When MnSb₃(PO₄)₆ [P1] is calculated with r2SCAN+U, the P 3p orbital occupancy per atom is 1.0, the phosphorus 3p band centre (filled states only, valence band top at zero) is -6.45 eV, the O 2p orbital occupancy per atom is 5.0 and the oxygen 2p band centre (filled states only, valence band top at zero) is -4.09 eV.
We ran r²SCAN on La3YGe2 [Immm] and found that its Ge 4s orbital occupancy per atom is 1.4, its occupied Ge 4s band center relative to the Fermi level is -7.90 eV, its Ge 4p orbital occupancy per atom is 3.1 and its occupied Ge 4p band center relative to the Fermi level is -1.74 eV.